Simulation summary

[DFT (r2SCAN)] CsVSe2 in C2/c: shortest nearest-neighbor distance = 2.395 Å
[DFT (r2SCAN)] Ru2IrO6(0001) surface in P-3m1, 8.2 Å slab: DOS near E_F (about ±0.2 eV) = 0.242 states/eV per atom
[hybrid DFT (HSE06)] chromium diarsenide in Pnn2, neutral Cu_i, arsenic-rich, 36 atoms/cell (remark: doubtful: it includes the strain energy of another functional's geometry): formation energy = 2.66 eV
[DFT (LDA)] Mg2SeTe(11-20) surface in R3m, 19.7 Å slab: computed electronic band gap = 1.91 eV
[DFT (r2SCAN)] Ta2CN in P-6m2, (11-20) surface, 8.9 Å film: E_vac − E_F = 4.51 eV
[hybrid DFT (HSE06)] BaPdTe, slab model of the (110) surface, thickness t ≈ 11 Å (ordered-cell indices), Sr substitution at the outermost Ba sites: computed smallest direct gap = 1.127 eV
[DFT (LDA)] Ge5Sb3 in Pm-3m: Γ-point frequency of the computational cell's topmost phonon branch = 157.6 cm⁻¹
[DFT-PBEsol] In3Ga5P8 in Pmm2, neutral Vac_In (site 2 of 2), 32-atom supercell, elemental reference states: formation energy = 3.66 eV
[PET-MAD-S 1.6+D3(BJ) (machine-learned potential)] chalcopyrite lithium gallium selenide: formation energy = -1.07 eV atom⁻¹
[DSH] Ag6TaNbTe8 in P-4m2, Ni_Ag (site 1 of 3), 1 out of 12: cell spin magnetic moment = 1 μB, largest single-site spin moment (m_max) = 1.062 μB
[PET-MAD-S 1.6 (machine-learned potential)] InHfZr4N4 in Cm: Hill-averaged shear modulus G_H = 72.71 GPa, Hill-averaged Young's modulus = 189.4 GPa, Γ-point frequency of the computational cell's topmost phonon branch = 570.9 cm⁻¹, mixing energy relative to InHf5N4 and InZr5N4 in the C2/m structure = -0.219 meV per atom, isotropic Poisson ratio (VRH) = 0.303, longitudinal wave speed c_L in a polycrystal = 5.679 km/s
[PET-MAD-S 1.6 (machine-learned potential)] HgZnS2 in Pmn21: Hill-averaged shear modulus G_H = 21.63 GPa, Hill-averaged Young's modulus = 58.21 GPa, isotropic Poisson ratio (VRH) = 0.346, longitudinal wave speed c_L in a polycrystal = 3.885 km/s, transverse sound velocity v_t of the polycrystalline aggregate = 1.887 km/s, θ_D^el = 223.4 K
[DFT (r2SCAN)] TaRhP in Pnma, Sb substituting for P, 1 in 8: energy of substitution = 2.35 eV
[AM05] RuBiSb in P21/c, (010) surface, 10.2 Å film: E_vac − E_F = 4.29 eV
[DFT (r2SCAN)] ScAuAl in P-62c, Pd substituting for Au (next to 6 Al and 3 Sc), 1 in 12 (remark: doubtful: the cells may differ in a second way, such as a distortion that only some of them made, so their differences needn't come from the stated change): DOS near E_F (about ±0.4 eV) = 0.329 states/eV per atom
[DFT-PBEsol] Hf3CoGe2(100) surface in Pnma, 5.3 Å slab: E_surf = 1.98 J m-2